[r²SCAN with HSE06 band edges] Si (100)/TaSi2 interface, with interfacial Ge (remark: this method failed its lab check): electron Schottky barrier = 0.56 eV, hole Schottky barrier = 0.56 eV
[r²SCAN with HSE06 band edges] 6H-SiC (0001)/VCoSi interface (remark: this method failed its lab check): electron Schottky barrier = 0.95 eV, hole Schottky barrier = 1.96 eV
[r²SCAN+rVV10 with HSE06 band edges] hexagonal Sm (0001)/α-GaF3 (0001) Schottky contact (remark: this method failed a lab check: a barrier's change between two metals on one substrate; 4f levels left out): electron Schottky barrier = 0.41 eV, hole Schottky barrier = 7.36 eV
[r2SCAN] Pd_Ti at the C49-TiSi2(131)/Si(111) interface, 1.3×10¹⁴ cm⁻² (remark: another sort of site lies lower; a nearly equal site gives another shift; an idealized interface; this method failed its lab check): electron Schottky barrier height = 0.55 eV, p-type Schottky barrier height = 0.23 eV
[r²SCAN+rVV10 with HSE06 band edges] P-6m2 NbN(10-10) on R3m GeTe(11-20) (remark: this method failed a lab check: a barrier's change between two metals on one substrate): electron Schottky barrier = 0.91 eV
[r²SCAN with HSE06 band edges] GaP (100)/ScSi interface (remark: this method failed a lab check: a barrier's change between two contacts on one III–V crystal; this method failed a lab check: a barrier's change between two nitrides or other such compounds on Si or Ge): electron Schottky barrier = 0.87 eV, hole Schottky barrier = 1.36 eV
[r²SCAN+rVV10 with HSE06 band edges] cubic FeNi3 (111)/hexagonal BaAgSb (0001) Schottky contact (remark: this method failed a lab check: a barrier's change between two metals on one substrate): electron Schottky barrier = 0.82 eV, hole Schottky barrier = -0.47 eV
[r²SCAN+rVV10 with HSE06 band edges] hexagonal Mg (10-10)/cubic BeSe (110) Schottky contact (remark: this method failed a lab check: a barrier's change between two metals on one substrate): electron Schottky barrier = 1.26 eV, hole Schottky barrier = 2.08 eV